First-principles data

Compound, Case, Functional, Remark, Result
pristine wurtzite ZnO(10-10), "ligand transfer O* + TiF4 → O-TiF3* + F*, which hands F to a top Zn atom (originally bonded to 3 O), A = 1.34 nm² per surface cell", HSE06-D3(BJ)//r2SCAN+rVV10, not checked against measurements, adsorption energy before reaction (negative if bound) -2.31 eV
"Ge(111), with one H on each top Ge atom", "etch step (*Ge)3GeF + HF(g) → (*Ge)2GeF2 + *GeH (HF breaking the Ge-Ge back bond), 1.25 nm² cell", HSE06-D3(BJ)//r2SCAN+rVV10, not checked against measurements, adsorption energy before reaction (negative if bound) -0.41 eV; reaction energy (from the separated reactants to the product) 0.46 eV
a-Al2O3 with 7.2 OH/nm², "etch step HF(g) → F (on 1 Al) + H (on 1 O) (HF splitting its H-F bond, starting over Al and O), A = 1.11 nm² per surface cell", HSE06-D3(BJ)//r2SCAN+rVV10, "not checked against measurements; one patch of a glass that a learned potential made; the surface is metastable, as it has a lower form", "adsorption energy before reaction (negative if bound) -0.95 eV; reaction energy (from the separated reactants to the product) -0.94 eV; energy of the same dissociation (from the separated reactants to its lowest product found, which may be bonded otherwise than in the equation) -1.16 eV"
"Si(100)-(2×1), with one Cl on each dimer atom", "etch step (*Si)2(*SiCl)SiCl + HCl(g) → (*Si)(*SiCl)SiCl2 + *SiH (HCl breaking the Si-Si back bond; biaxially strained by +2%), 1.23 nm² cell", RPBE//r2SCAN+rVV10, not checked against measurements, adsorption energy before reaction (negative if bound) 0.05 eV; reaction energy (from the separated reactants to the product) 0.80 eV
β-Si3N4(0001) with 6.0 NH2 and 6.0 NH per nm², "etch step (*N)2(*NH)SiH + H2O(g) → (*N)2(*NH)Si(OH) + H2(g) (H2O replacing H), 1.50 nm² cell", RPBE//r2SCAN+rVV10, not checked against measurements, "adsorption energy before reaction (negative if bound) -0.14 eV; reaction energy (from the separated reactants to the separated products) -0.94 eV; reaction energy (from the separated reactants to the adsorbed products, before desorption) -0.92 eV; desorption energy of the gaseous product -0.02 eV"
otherwise chlorine-terminated Si(001) 2x1 surface, "reaction C2H4(g) → C2H4* (addition to dangling bonds; one C atom bonds to each site) at the two atoms of one dimer (bare Ge and bare Ge), lateral cell area of 2.36 nm²", HSE06-D3(BJ)//r2SCAN+rVV10, not checked against measurements, adsorption energy before reaction (negative if bound) -1.02 eV; reaction energy (from the separated reactants to the product) -1.81 eV
a-SiO2 (4.1 OH/nm²), "reaction O-H* + SiH3Me → O-SiH2Me* + H2 (first ligand exchange), lateral cell size 1.45 nm²", rev-vdW-DF2//r2SCAN+rVV10, not checked against measurements; one patch of a glass that a learned potential made, "adsorption energy before reaction (negative if bound) -0.51 eV; reaction energy (from the separated reactants to the separated products) -1.10 eV; reaction energy (from the separated reactants to the separated products, at the best site found) -1.17 eV; reaction energy (from the separated reactants to the adsorbed products, before desorption) -1.15 eV; desorption energy of the gaseous product 0.05 eV"
otherwise H-covered 4H-SiC(11-20), "reaction H2(g) + Cl* → H* + HCl(g) (exchange with a surface group; the two bonds swap partners) at a surface Si atom, a neighbouring C bears H, 1.07 nm² cell", r2SCAN+rVV10, not checked against measurements, "adsorption energy before reaction (negative if bound) -0.05 eV; reaction energy (from the separated reactants to the separated products) 1.01 eV; reaction energy (from the separated reactants to the adsorbed products, before desorption) 0.83 eV; desorption energy of the gaseous product 0.18 eV"
a-InGaZnO4 with 6.9 OH/nm², "etch step *In + *OH + HCl(g) → *In-Cl + H2O(g) (HCl turning OH into H2O, with its Cl going to In), A = 1.16 nm² per surface cell", RPBE//r2SCAN+rVV10, "not checked against measurements; one patch of a glass that a learned potential made; the surface is metastable, as it has a lower form", "adsorption energy before reaction (negative if bound) -0.03 eV; reaction energy (from the separated reactants to the separated products) -0.91 eV; reaction energy (from the separated reactants to the adsorbed products, before desorption) -1.17 eV; desorption energy of the gaseous product 0.26 eV"
bare NiO(100), "etch step CH3Cl(g) → CH3 (on 1 Ni) + Cl (on 1 Ni) (CH3Cl breaking its C-Cl bond), 1.38 nm² cell", rev-vdW-DF2//r2SCAN+rVV10, not checked against measurements; no Hubbard U, adsorption energy before reaction (negative if bound) -0.50 eV; reaction energy (from the separated reactants to the product) -0.71 eV
"hydroxylated monoclinic ZrO2(-111), with 4.5 bridging OH per nm²", "reaction O-H* + GaMe3 → O-GaMe2* + CH4 (first ligand exchange), 1.33 nm² cell", r2SCAN+rVV10, not checked against measurements, "adsorption energy before reaction (negative if bound) -1.37 eV; reaction energy (from the separated reactants to the separated products) -1.09 eV; reaction energy (from the separated reactants to the separated products, at the best site found) -1.99 eV; reaction energy (from the separated reactants to the adsorbed products, before desorption) -1.32 eV; desorption energy of the gaseous product 0.23 eV"
"fluorinated (111) surface of cubic bixbyite In2O3, 3.4 F atoms/nm²", "ligand transfer F* + SiCl2(CH3)2 → Cl* + SiFCl(CH3)2, which hands Cl to a top In atom (originally bonded to 3 O and 3 F), A = 1.78 nm² per surface cell", r2SCAN+rVV10, not checked against measurements, "adsorption energy before reaction (negative if bound) -0.49 eV; reaction energy (from the separated reactants to the separated products) -0.86 eV; reaction energy (from the separated reactants to the adsorbed products, before desorption) -1.35 eV; desorption energy of the gaseous product 0.49 eV"
pristine TiO2-terminated (001) facet of SrTiO3 in its tetragonal phase, "etch step *TiF2 + HF(g) → *TiF2-F + H (on 1 O) (HF splitting its H-F bond; once the site has reacted with 2 HF), A = 1.21 nm² per surface cell", rev-vdW-DF2//r2SCAN+rVV10, not checked against measurements; the reference surface relaxed to a lower form, adsorption energy before reaction (negative if bound) -0.45 eV
AlN(10-10) surface terminated by one NH2 per top-layer Al and one H per top-layer N, "reaction N-AlEt2* + H → N-AlEt* + C2H6 (ligand's removal by a hydrogen atom; following N-H* + AlEt3 → N-AlEt2* + C2H6; the grafted Al is bonded to one N and one NH2 of the surface), lateral cell area of 0.93 nm²", rev-vdW-DF2//r2SCAN+rVV10, not checked against measurements, "adsorption energy before reaction (negative if bound) -0.20 eV; reaction energy (from the separated reactants to the separated products) -1.53 eV; reaction energy (from the separated reactants to the adsorbed products, before desorption) -1.75 eV; desorption energy of the gaseous product 0.22 eV"
AlF3 (amorphous), "ligand transfer F* + SiCl4 → Cl* + SiFCl3, which hands Cl to a top Al atom (originally bonded to 5 F), A = 1.39 nm² per surface cell", HSE06-D3(BJ)//r2SCAN+rVV10, not checked against measurements; one site of one small amorphous model, "adsorption energy before reaction (negative if bound) -0.74 eV; reaction energy (from the separated reactants to the separated products) -0.20 eV; reaction energy (from the separated reactants to the adsorbed products, before desorption) -0.71 eV; desorption energy of the gaseous product 0.51 eV"